monoclinic Ac₂HgF₈ (actinium mercury fluoride) (#12)
functional: DFT-r2SCAN
volume: 15 Å³/atom

PdAu2Al6 (Immm)
functional: DFT-r2SCAN
computed band gap with spin-orbit coupling: 0.00 eV

monoclinic BaTi₂(P₂O₇)₂ (#15)
functional: r2SCAN+U
electron density of states mass: 6.9 m_e
effective density of conduction states at 300 K: 4.6e+20 per cm³
distance to the next conduction band of its spin: 0.05 eV
distance to the conduction bottom of the other spin: 0.65 eV
hole mass: 6.5 m_e
hole density of states mass: 3.5 m_e

orthorhombic Ti₂NbCo₃ intermetallic (#74)
functional: DFT-r2SCAN
magnetic moment: 0.6 μB/atom